First-principles data

rhombohedral chromium sulfide Cr$_{2}$S$_{3}$ (space group R-3c) was studied in PBEsol, where its largest spin moment on one atom equals 2.188 μB. Experimentally, Cr2S3 (β, R-3) has an ordered moment of 1.72 μB (for Cr, 4.2 K, Cr I site). Within v2-sregTM, monoclinic Na2ScCrSe4 (space group No. 10) (two-up, one-down spin sequence) is found to have a largest spin moment on one atom of 2.923 μB. tetragonal intermetallic Rh$_{8}$Co (space group I4/mmm) (at 4 GPa) was studied in PBEsol (remark: doubtful), where its largest spin moment on one atom equals 1.430 μB. Within HSE06, monoclinic ruthenium indium oxide RuInO$_{4}$ (space group P2$_{1}$/c) is found to have a largest spin moment on one atom of 2.131 μB. cubic Ni$_{2}$GeO$_{4}$ (space group Fd-3m) (-3% uniaxial strain along [110]) was studied in PBEsol+U, where its largest spin moment on one atom equals 1.727 μB. In the lab, unstrained Ni2GeO4 (spinel, Fd-3m) shows an ordered moment of 2.2 μB (for Ni, neutron diffraction). trigonal CrSCl (space group P3m1) (at 2 GPa) was studied in HSE06, where its largest spin moment on one atom equals 2.830 μB. MoTlOCl4 (space group C2) was studied in rev-vdW-DF2, where its largest spin moment on one atom equals 0.771 μB. Within r²SCAN, orthorhombic niobium ruthenium iridium oxide Nb$_{2}$RuIrO$_{8}$ (space group Imm2) (+1.5% biaxial strain in the (001) plane) is found to have a largest spin moment on one atom of 0.727 μB and a mean in-plane stress, positive in tension of 5.687 GPa.